Task: estimate the r²SCAN+rVV10 result for a self-standing TiO2(010) film of 6 cationic layers derived from the bulk brookite structure (orientation given for a 9.2 × 5.4 × 5.1 Å bulk cell, each surface carrying 2 adsorbed HF per 47 Å²) (remark: not checked against measurements; sensitive to the arrangement of H).
Answer: magnitude of the difference between its faces' vacuum levels 0.39 eV and change in ionisation energy from the bare film (from the bulk band edge, mean of both faces) 0.63 eV

Task: estimate the r²SCAN + one-dimensional multiphonon theory with HSE06 coupling result for Se on O's site in bixbyite In2O3 [Ia-3] (net spin 1 μB at charge +3 and 0 μB at charge +2, in a metastable form at charge +2) (remark: it has rearranged away from the named sites; one charge is never the lowest (negative U); other routes probably dominate; such values missed their lab check badly, and real capture can be far faster).
Answer: direct multiphonon capture cross-section at 300 K (electron capture at charge +3) 9.7e-15 cm²

Q: What does r²SCAN+rVV10 give for wurtzite AlN with 25% Be and 25% Sn on the cation sublattice (zero external stress, single Al24Be12Sn12N48 SQS cell, concerted ferroelectric switching via layered hexagonal geometry)?
A: The mean travel of the anions relative to the cations is 1.203 Å and the effective charge of an anion over its travel is -2.95 e.

Task: estimate the transition-state theory on HSE06-D3(BJ)//r²SCAN+rVV10 with a CCSD(T) cluster correction result for the reaction BH2* → BH* + H* (decomposition of an adsorbed fragment; the group's H moves to a surface C atom that is two bonds from its site) at two neighbouring top atoms (C-BH2 and bare C) on otherwise H-covered diamond(111) surface (0.88 nm² surface cell) (remark: r2SCAN+rVV10 missed its lab check on barriers).
Answer: log10 of the rate constant of crossing the barrier in s⁻¹ (700 °C) 7.2, log10 of the rate constant of crossing the barrier in s⁻¹ (900 °C) 8.1 and log10 of the rate constant of crossing the barrier in s⁻¹ (1100 °C) 8.8

Task: estimate the PBEsol on HSE06 geometries result for interstitial H (charge +1; 1.4 Å into the amorphous SiO2 from the interface at the Si face (0001) of 4H-SiC; nearest its centre are H at 0.0 Å, N at 1.0 Å and O at 1.9 Å) in a stack of nitrogen-containing SiO2 on the ±(0001) surfaces of 4H-SiC (remark: atoms' shifts narrowly missed their lab check; one small model of the interface).
Answer: initial-state Si 2p binding-energy shift caused by the defect (one atom 2.8 Å from the defect's centre) 0.57 eV, initial-state O 1s binding-energy shift caused by the defect (mean over 2 atoms 2.9 Å from the defect's centre) 0.77 eV, initial-state Si 2p binding-energy shift caused by the defect (one atom 3.0 Å from the defect's centre) 0.55 eV, initial-state O 1s binding-energy shift caused by the defect (one atom 3.1 Å from the defect's centre) 0.88 eV, initial-state O 1s binding-energy shift caused by the defect (one atom 3.2 Å from the defect's centre) 0.51 eV and initial-state Si 2p binding-energy shift caused by the defect (one atom 3.3 Å from the defect's centre) 0.43 eV

Task: estimate the r2SCAN result for a Ga atom (bonded to 5 O; to 4 O without the defect; 3.68 Å from the defect) at an O vacancy holding one H (charge -1; as H on metal; the missing O was bonded to 3 In and 1 Ga; nearest metals Ga at 1.9 Å, In at 2.4 Å, In at 2.6 Å, In at 2.7 Å and In at 3.1 Å) in a-In-Ga-O (cation ratio In:Ga = 1:1) (remark: not checked against measurements; a learned potential made the glass; it may ionize in a larger cell; metals trap two of the electrons, and in HSE06 such forms are almost never as stable as charge +1; includes a lasting rearrangement of the glass; without the cell's charged background, about 0.2 eV higher per unit of positive charge; with the core hole its sign may differ).
Answer: initial-state Ga 1s binding-energy shift (relative to its element's mean in the defect-free film) 0.09 eV and initial-state Ga 1s binding-energy shift (relative to the same atom without the defect) 0.23 eV

Q: What does optB88-vdW//rev-vdW-DF2 give for the reaction Ir(EtCp)(chd)* + O* → Ir(cyclo[CH2CHCHCHCHCH])(EtCp)* + OH* on Ir(211) precovered with 7.7 O per nm² (1.82 nm² cell, chd: 1,3-cyclohexadiene) (remark: the same calculation in rev-vdW-DF2 missed its lab check on clean surfaces' barriers; an adsorbate's ring lies on the surface, and has nearly left its metal)?
A: The activation barrier from the separately adsorbed reactants is 1.07 eV.

Task: estimate the LAK on r²SCAN geometries result for an O atom (bonded to 1 In and 3 Zn; 3.16 Å from the defect) at an O vacancy holding one H (charge -1; as H on metal; the missing O was bonded to 4 Zn; nearest metals Zn at 1.6 Å, Zn at 1.6 Å, Zn at 1.8 Å, Zn at 2.1 Å and Zn at 3.3 Å) in a-In-Zn-O (cation ratio In:Zn = 1:2) (remark: such values missed their lab check; a learned potential made the glass; it may ionize in a larger cell; metals trap two of the electrons, and in HSE06 such forms are almost never as stable as charge +1).
Answer: quadrupole coupling C_Q of ¹⁷O -1.53 MHz

Task: estimate the r²SCAN+rVV10 result for the reaction O-H* + Al(NMe2)3 → O-Al(NMe2)2* + HNMe2 (first ligand exchange) on α-cristobalite SiO2(101) with 4.9 single silanols per nm² (1.63 nm² cell) (remark: not checked against measurements).
Answer: adsorption energy before reaction (negative if bound) -1.62 eV, reaction energy (from the separated reactants to the separated products) -1.37 eV, reaction energy (from the separated reactants to the separated products, at the best site found) -2.18 eV, reaction energy (from the separated reactants to the adsorbed products, before desorption) -3.27 eV and desorption energy of the gaseous product 1.90 eV

Q: What does DD-r²SCAN give for the V_Al–Y_Al center in sapphire (aluminum oxide) (most stable configuration of each charge state) (remark: not checked against measurements)?
A: The lowest principal value of the elastic dipole (positive if it expands the crystal) (charge -1, Fermi level at the valence band top) is 16.5 eV, the middle principal value of the elastic dipole (positive if it expands the crystal) (charge -1, Fermi level at the valence band top) is 28.2 eV and the highest principal value of the elastic dipole (positive if it expands the crystal) (charge -1, Fermi level at the valence band top) is 36.1 eV.

Task: estimate the ωB97M-V/C-PCM//B3LYP-D4 with no outer waters result for the aqueous equilibrium [Cu(CN)2(H2O)]⁻ + CN⁻ ⇌ [Cu(CN)3]²⁻ + H2O (ligand, in any protonation state: cyanide) (remark: the same calculation in ωB97M-V/SMD missed its lab check).
Answer: log10 of the binding constant at 25 °C 5.3

Q: What does HISS give for the Si_C–Mg_Si center in 4H-silicon carbide [P63mc, #186] (C(k) and Si(k) sites, spin moment 2 μB in the +2 charge state and 1 μB in the +1 charge state, with the +1 state in a metastable geometry) (remark: one charge is never the lowest (negative U); it has rearranged away from the named sites; such values missed their lab check)?
A: The relaxation energy (charge +2, from the geometry of charge +1) is 0.41 eV, the Huang Rhys factor (charge +2, from the geometry of charge +1) is 7.2, the effective phonon energy (charge +2, along the +2/+1 configuration coordinate) is 49 meV, the relaxation energy (charge +1, from the geometry of charge +2) is 0.38 eV, the Huang Rhys factor (charge +1, from the geometry of charge +2) is 6.8 and the effective phonon energy (charge +1, along the +2/+1 configuration coordinate) is 49 meV.

Task: estimate the r²SCAN+rVV10 result for a Ga dangling bond with two As and one O back-bond near the Al2O3/cation-terminated In0.5Ga0.5As(001) interface (0.5 Å into the In0.5Ga0.5As from interface 2, the lower cation-terminated (001) face of In0.5Ga0.5As against Al2O3, total charge 0, reaction: Ga-F + H2O → Ga-OH + HF) (remark: one path at one site in one model; an end point may not be fully relaxed; the path dips below its start; not checked against measurements).
Answer: energy of the initial state relative to the neutral passivated site alone and H2O in the gas -0.08 eV

Q: What does r²SCAN+rVV10 give for a neutral O atom on C's site in hydrogen-terminated 4H-SiC(11-20) surface (1.07 nm² surface cell) (remark: includes a rearrangement of the surface; its k-points omit Γ, so the gap may be too wide; the dopant has lost some of that site's bonds)?
A: The computed gap of the thin slab with its surface states (with O in the fifth atomic layer) is 2.28 eV.

Task: estimate the ωB97M-V//r²SCAN+rVV10 result for the reaction Zr(tfac)* + F* + Htfac(g) → Zr(tfac)2* + HF(g) (tfac = trifluoroacetylacetonate) at the added Zr atom (originally bonded to 6 F) on β-ZrF4(100) bearing one additional ZrF4 unit (surface unit cell of 1.54 nm²) (remark: not checked against measurements).
Answer: reaction energy of the ligand's uptake -0.52 eV

Q: What does r²SCAN-D4//rev-vdW-DF2 give for solid Ca(C9H23N3)(C2H12B2N)2 (C9H23N3 has SMILES CN(C)CCN(C)CCN(C)C, C2H12B2N has SMILES [BH3-][N+]([BH3-])(C)C) (molecular solid in P21/c, primitive cell of 4 formula units, assumed to pack like the corresponding barium compound) (remark: the same calculation in rev-vdW-DF2 missed its lab check on differences between like compounds)?
A: The static sublimation energy (no vibrations) is 130.9 kJ/mol, the sublimation enthalpy at 298 K (estimated as the static energy minus 2RT) is 125.9 kJ/mol and the D4 dispersion part of the static sublimation energy is 80.5 kJ/mol.